{"compound": "PbGa2GeS6(001) surface", "space_group": "Fdd2, #43", "method": "r2SCAN+rVV10", "surface energy [J/m²]": 0.39}
{"compound": "Zn2Sn2SbP3(001) surface", "space_group": "C2, #5", "method": "r2SCAN+rVV10", "surface energy [J/m²]": 0.79}
{"compound": "ZnBe3Se4(310) surface", "space_group": "P-43m, #215", "method": "r²SCAN", "surface energy [J/m²]": 0.77}
{"compound": "TiAs12O20(110) surface", "space_group": "I23, #197", "method": "r²SCAN", "remark": "perhaps lowered by a distortion", "surface energy [J/m²]": 0.04}
{"compound": "Li2In(HPO4)(PO4)", "space_group": "P2_1, #4", "system": "(011) surface plane", "method": "r²SCAN", "surface energy [J/m²]": 0.81}
{"compound": "Th2Si3(001) surface", "space_group": "Imm2, #44", "method": "r²SCAN", "surface energy [J/m²]": 0.98}
{"compound": "chalcopyrite CuAlSe2", "space_group": "I-42d", "system": "(101) surface", "method": "r²SCAN", "surface energy [J/m²]": 0.48}
{"compound": "Ca2SnS4", "space_group": "Pnma", "system": "(210) surface", "method": "r2SCAN+rVV10", "surface energy [J/m²]": 0.73}
{"compound": "NbNi(010) surface", "space_group": "Cmcm, #63", "system": "no spin", "method": "r²SCAN", "surface energy [J/m²]": 2.16}
{"compound": "CaHoV2O6(012) surface", "space_group": "Pc, #7", "method": "r²SCAN", "surface energy [J/m²]": 1.46}
{"compound": "lanthanum monogermanide(010) surface", "space_group": "Cmcm, #63", "method": "r²SCAN", "surface energy [J/m²]": 0.93}
{"compound": "ZnSnSbP(112) surface", "space_group": "I2_12_12_1, #24", "method": "r2SCAN+rVV10", "surface energy [J/m²]": 0.67}
{"compound": "Gd3InO6(0001) surface", "space_group": "R-3, #148", "method": "r²SCAN", "remark": "may be polar", "surface energy [J/m²]": 1.36}
{"compound": "Fe5B3", "space_group": "I4/mcm", "system": "(103) surface", "method": "r²SCAN", "surface energy [J/m²]": 2.73}
{"compound": "Ta5Ga3(110) surface", "space_group": "I4/mcm, #140", "method": "r²SCAN", "surface energy [J/m²]": 2.53}
{"compound": "LaCoO3", "space_group": "C2/c", "system": "(1-11) surface", "method": "r²SCAN", "surface energy [J/m²]": 1.27}
{"compound": "bismuth dioxide(110) surface", "space_group": "C2/c, #15", "method": "r2SCAN+rVV10", "surface energy [J/m²]": 0.85}
{"compound": "AgCdAlTe3(010) surface", "space_group": "Cm, #8", "method": "r2SCAN+rVV10", "surface energy [J/m²]": 0.37}
{"compound": "Na4VO4(100) surface", "space_group": "P-1, #2", "method": "r²SCAN", "surface energy [J/m²]": 0.55}
{"compound": "MnCo4Ge6(114) surface", "space_group": "I-42m, #121", "method": "r²SCAN", "surface energy [J/m²]": 1.45}
{"compound": "Fe4Ni(001) surface", "space_group": "Fmmm, #69", "method": "r²SCAN", "surface energy [J/m²]": 2.41}
{"compound": "A15 Ti3Ir", "space_group": "Pm-3n", "system": "(321) surface", "method": "PBEsol", "surface energy [J/m²]": 2.28}
{"compound": "Cs3Te22(110) surface", "space_group": "I4/m, #87", "method": "r²SCAN", "surface energy [J/m²]": 0.12}
{"compound": "marcasite iron disulfide(101) surface", "system": "no spin", "method": "r²SCAN", "surface energy [J/m²]": 0.99}